DFT results

Formula	Symmetry	Theory	Remark	Result
Al2Sc3N5	Immm	PET-OMAD-S (machine-learned potential)	-	lowest zone-center optical phonon frequency (negative if imaginary) 113.4 cm-1
ScInGa2Al2N6	Cm	r2SCAN	-	minimum first-shell distance around Ga 1.912 Å; longest Ga bond length in the first coordination shell 2.017 Å
N7Sc4Y3	Cm, No. 8	r2SCAN	doubtful: it includes the strain energy of another functional's geometry	formation energy from the elements -2.07 eV/atom
ordered GaTe0.5Se0.5	P-6m2, No. 187	LDA	-	lowest zone-center optical phonon frequency (negative if imaginary) 13.69 cm-1